First-principles data

YCd2 (P6/mmm) by PBE => near-Fermi-level density of states (DOS, window half-width ≈ 0.2 eV) 0.720 states/eV per atom, average band velocity magnitude at E_F 5.310 10⁵ m/s
TiTaCoAl3 (Amm2), biaxial ε_∥ = +2.25%, (010) plane by r2SCAN => near-Fermi-level density of states (DOS, window half-width ≈ 0.2 eV) 0.438 states/eV per atom, strain energy 9.408 meV per atom, mean in-plane stress σ_∥ (positive = tensile) 4.419 GPa
Si2CGe (Cm), biaxial ε_∥ = -0.5%, (001) plane by GFN1-xTB (tight binding) => near-Fermi-level density of states (DOS, window half-width ≈ 0.2 eV) 0.360 states/eV per atom, strain energy 0.221 meV per atom, mean in-plane stress σ_∥ (positive = tensile) -0.552 GPa
tetrairon mononitride (Pm-3m), non-spin-polarized by PBEsol => near-Fermi-level density of states (DOS, window half-width ≈ 0.2 eV) 2.168 states/eV per atom, total energy with respect to the ferromagnetically initialised solution 247.0 meV per Fe atom
europium monotelluride (Fm-3m), +2% [111] uniaxial strain by WC (remark: doubtful) => near-Fermi-level density of states (DOS, window half-width ≈ 0.2 eV) 0.064 states/eV per atom, degree of spin polarisation around E_F 94.40 %
sudburyite (palladium monoantimonide), biaxial ε_∥ = +3%, (10-10) plane by PBEsol => near-Fermi-level density of states (DOS, window half-width ≈ 0.2 eV) 0.467 states/eV per atom
diamond cubic elemental tin by PBEsol (remark: doubtful) => near-Fermi-level density of states (DOS, window half-width ≈ 0.2 eV) 0.068 states/eV per atom
AuCuNiSn (Pmn2_1), under uniaxial strain of +1% in the [001] direction, other dimensions fixed by LDA => near-Fermi-level density of states (DOS, window half-width ≈ 0.2 eV) 0.470 states/eV per atom
TiSi (Cmmm), at 2.5 GPa by PBEsol => near-Fermi-level density of states (DOS, window half-width ≈ 0.2 eV) 0.522 states/eV per atom
GdLaPd4 (F-43m), biaxial ε_∥ = -2%, (001) plane by PBEsol (remark: doubtful) => near-Fermi-level density of states (DOS, window half-width ≈ 0.2 eV) 0.442 states/eV per atom, degree of spin polarisation around E_F -27.72 %
BaCaRu2O6 (I-42m), in the unit cell of SrCaRu2O6 by PBEsol => near-Fermi-level density of states (DOS, window half-width ≈ 0.2 eV) 0.573 states/eV per atom, degree of spin polarisation around E_F -15.16 %, highest spin magnetic moment among all atomic sites 1.060 μB
B1 erbium monosulfide by PBE (remark: not the ground state) => near-Fermi-level density of states (DOS, window half-width ≈ 0.2 eV) 3.603 states/eV per atom, average band velocity magnitude at E_F 0.608 10⁵ m/s, degree of spin polarisation around E_F -94.26 %, highest spin magnetic moment among all atomic sites 2.303 μB